DFT-HSE06 run on O vacancy with added S near the amorphous SiO2/amorphous InGaZnO4 interface, at a depth of 6.4 Å in amorphous InGaZnO4 from interface 1 (remark: one site in one model; one charge is only metastable; the glass itself may hold the carrier; the passivant doesn't stay bonded at the defect; includes a wider rearrangement of the stack; an unsure charge correction; this method missed its lab check) finished: transition level above valence band of amorphous InGaZnO4 (+6/+5) = 3.30 eV